Calculated properties

At the B1WC level, Y2MoO6 in I-42m (on the lattice of Lu2MoO6) shows a calculated VBM–CBM gap of 5.0 eV. At the HSE06 level, YMoO3 in Pnma (+2.4% uniaxial strain along [001], other dimensions held) (remark: not the ground state) shows a calculated VBM–CBM gap of 1.8 eV.